Calculated properties

compound	case	functional	remark	ruthenium 3d5/2 core-electron binding energy shift (ΔCEBE) from the same level in the substrate [eV]
clean RuAl(110)	surface Ru atom (bonded to H, 6 Al and 4 Ru, and to 2 B of the adsorbate; 0.2 Å above the adsorbate-free surface's top heavy atom) beside reacted B2H6 (split into B2H4 (on Ru) and 2 × H (on Ru)), at a coverage of 1.00/nm²	PBEsol ΔSCF on r2SCAN+rVV10 geometries	its lab check passed, but had no case like this; other products may be lower	0.56